DFT results

formula; system; functional; remark; result
β-Si3N4(0001) with 6.0 Si-H and 6.0 NH per nm²; etch step (*N)2(*NH)SiH + HF(g) + H2O(g) → (*N)2(*NH)SiF + H2(g) + H2O(g) (HF replacing H, with H2O as the proton's relay), 1.50 nm² supercell; ωB97M-V//r²SCAN+rVV10; r2SCAN+rVV10 missed its lab check on barriers; "barrier height measured from the adsorbed state 1.80 eV; transition-state energy vs. reactants at infinite separation 0.87 eV; energy barrier of the back reaction from the adsorbed products 2.81 eV"
post-reaction complex for the gas-phase ligand metathesis TaBr₅ + AlCl₃ → TaBr₄Cl + AlBrCl₂; singlet state; ωB97X-D3(BJ); -; "Ta–Br separation for the bond that undergoes scission in the reaction 4.94 angstrom; Mayer bond order of the reaction's scissile Ta–Br bond 0.00; Al–Cl separation for the bond that undergoes scission in the reaction 4.05 angstrom; Mayer bond order of the reaction's scissile Al–Cl bond 0.00; Ta-Cl bond distance (bond that forms during the reaction) 2.30 angstrom; Ta-Cl Mayer bond order (bond formed by the reaction) 1.26"
Cl₂/a-SiO₂ with 4.1 surface Si-CH₃ groups per nm²; coverage 0.69 per nm², reacted: split into CH3Cl (with CH3 from the surface, unbound) and Cl (on Si), 1 Cl-Cl bond opened; HSE06-D3//r²SCAN+rVV10; "not checked against measurements; one small patch, and a learned potential made the glass; other products may be lower"; reactive chemisorption energy, gas-phase reference (negative = exothermic) -3.64 eV
gas-phase electron-impact dissociative ionization e + GeF(OH)₂ → Ge(OH)₂⁺ + F + 2e; -; CCSD(T)//ωB97X-D3(BJ); not checked against measurements; minimum energy thermochemically required for the reaction at 0 K 12.88 eV
oxygen vacancy in amorphous In–Ga–Zn–O (In:Ga:Zn = 4:1:1); sample mean; r²SCAN + transition-state theory; "a learned potential made the glass; not checked against measurements"; "log10 of the effective defect diffusivity in cm²/s at 100 °C, Fermi level at the conduction band minimum, including trapping at charge 0 -18.6; log10 of the effective defect diffusivity in cm²/s at 200 °C, Fermi level at the conduction band minimum, including trapping at charge 0 -15.0; log10 of the effective defect diffusivity in cm²/s at 300 °C, Fermi level at the conduction band minimum, including trapping at charge 0 -12.6; log10 of the effective defect diffusivity in cm²/s at 400 °C, Fermi level at the conduction band minimum, including trapping at charge 0 -11.0"
intermediate of the gas-phase oxidative addition Ru(dmbd)(CO)2 + H2 → RuH2(dmbd)(CO)2; "singlet, with both the old and the new bonds; dmbd: 2,3-dimethylbutadiene"; r²SCAN-D4//ωB97X-D3(BJ); not checked against measurements; ΔH(298 K) relative to separated reactants -70.3 kJ/mol
clean monoclinic ZrO₂(1̄11) surface; etch step NF3(g) → 2 F (each on 1 Zr) + F (on 2 Zr) + N (on 1 O), which forms NO, where the NO is held as a cation (NF3 breaking its N-F bond), 1.33 nm² supercell; RPBE//r²SCAN+rVV10; not checked against measurements; "E_ads before reaction (negative = bound) 0.22 eV; reaction energy ΔE_r from the isolated reactants to the product -4.50 eV"
MgO; interstitial Ge atom, in the lowest-energy configuration along its migration path; r2SCAN meta-GGA; not checked against measurements; "lowest of the three principal elastic dipole components, charge +2, Fermi level pinned to the VBM (positive = lattice dilation) 27.7 eV; second-largest principal value of the elastic dipole tensor P_ij at q = +2 with the Fermi level at the valence band edge (positive sign for expansion) 27.7 eV; largest principal value of the elastic dipole tensor in charge state +2 with the Fermi level at the VBM (positive for lattice expansion) 40.0 eV"
Ge–Ge oxidation by H₂O₂(aq) in the GeHF₂-GeH₃ cluster model of Ge; multistep oxidation in 1 M etchant with 3 extra explicit solvent waters; ωB97M-V/C-PCM//B3LYP-D4; this method missed its lab check; "ΔG_RC relative to isolated reactants (T = 25 °C) 16.9 kJ/mol; free energy of activation from the separated reactants to the first transition state at 25 °C (Ge–O bond formation with 2 hydrogen transfers) 58.7 kJ/mol; Gibbs free energy of the intermediate (adduct) relative to the separated reactants at 25 °C 53.6 kJ/mol; TS2 free energy relative to the sum of the isolated reactants (Ge-O forms as Ge-Ge and O-O break with H transfer, T = 25 °C) 112.5 kJ/mol; relative Gibbs energy of the post-reaction complex (25 °C, separated reactants as zero) -362.5 kJ/mol"
amorphous Ga-Zn oxide (Ga:Zn = 5:1); "O atom (bonded to 2 Ga and 2 Zn; 2.45 Å from the defect) at an O vacancy (charge +2; the missing O was bonded to 4 Ga; nearest metals Ga at 1.9 Å, Ga at 2.1 Å, Ga at 2.2 Å, Ga at 2.4 Å and Ga at 3.6 Å)"; HSE06 on r²SCAN geometries; "such values missed their lab check; a learned potential made the glass"; ¹⁷O quadrupole coupling constant (C_Q) 3.92 MHz
Si; Mg at a substitutional site, charge 0, spin 1, about C3v symmetry, nucleus: Si with 3 Si at 2.32 to 2.33 Å and 1 Mg at 2.61 Å, with the most spin, mean of 3 alike; r²SCAN on HSE06 geometries; the isotropic part lacks core polarization; "²⁹Si Fermi contact term -39.2 MHz; axial spin-dipolar term b of the ²⁹Si A-tensor (A∥ = a_iso + 2b) -16.6 MHz"
MgAl₂O₄ (amorphous); reaction Al-O + H2O → Al-OH + H-O of one molecule with one Al-O bond, one reaction site chosen for a low transition state: 1.84 Å bond, attacked Al 5-fold coordinated by O, leaving O linked to 2 Al and 1 Mg, making angles of 94° and 141° with the bond; r²SCAN on r²SCAN+rVV10 geometries; "the same calculation in r2SCAN+rVV10 missed its lab check on reaction energies; a learned potential made the glass; other bonds change too; the search is unsure in glasses with a metal"; net reaction energy E_rxn (reference: molecule in vacuum and empty glass matrix, negative values favorable) -0.46 eV